{"formula": "Ca4BiSe2I", "sg": "I4/mmm", "case": "cell parameters taken from Ca4BiTe2I", "xc": "vdW-DF-cx", "calculated band gap [eV]": 1.27}
{"formula": "Rh4SiP", "sg": "R-3m", "xc": "HSE06", "calculated band gap [eV]": 0.00}
{"formula": "lithium aluminum iodide", "sg": "I-4", "case": "(100) biaxial strain, ε = -1.5%", "xc": "HSE06", "calculated band gap [eV]": 4.80}
{"formula": "Na2TiTeO6", "sg": "R-3", "xc": "CAM-B3LYP+SOC", "calculated band gap [eV]": 6.93}
{"formula": "Mo5W3", "sg": "P4/mmm", "case": "on the lattice of Ta5W3", "xc": "vdW-DF-cx", "calculated band gap [eV]": 0.00}
{"formula": "Ta3Nb4", "sg": "I4/mmm", "case": "(001) biaxial strain, ε = -2.4%", "xc": "HSE06", "calculated band gap [eV]": 0.00}
{"formula": "Si6GeC5", "sg": "P31m", "xc": "r2SCAN", "calculated band gap [eV]": 1.86}
{"formula": "HgCd3SeTe3", "sg": "P3m1", "xc": "LDA", "calculated band gap [eV]": 0.00}
{"formula": "MgZn2SeTe2", "sg": "P3m1", "xc": "HSE06", "calculated band gap [eV]": 1.55}
{"formula": "RbLiCdSe2", "sg": "I-4m2", "xc": "DD-RSH-CAM", "calculated band gap [eV]": 3.16}
{"formula": "Ta2NbGe2", "sg": "P4/mbm", "xc": "r2SCAN", "calculated band gap [eV]": 0.00}
{"formula": "LiN3", "sg": "C2/m", "xc": "GW (G₀W₀@r²SCAN)", "calculated band gap [eV]": 7.19}
{"formula": "Ni5GeAl", "sg": "P4/mmm", "xc": "BLYP", "calculated band gap [eV]": 0.00}
{"formula": "Bi3AsSe6", "sg": "R3m", "xc": "HSE06+D3(BJ)", "calculated band gap [eV]": 0.56}
{"formula": "MgZnO2", "sg": "R3m", "case": "+1.2% biaxial strain in the (10-10) plane", "experimental value": "Mg0.5Zn0.5O (alloy): band gap = 4.5 eV (film, metastable solid solution)", "xc": "GW (G₀W₀@r²SCAN)", "calculated band gap [eV]": 3.61}
{"formula": "Pb3GeS4", "sg": "R-3m", "case": "cell parameters taken from Pb3SnS4", "xc": "HSEsol+SOC", "calculated band gap [eV]": 0.42}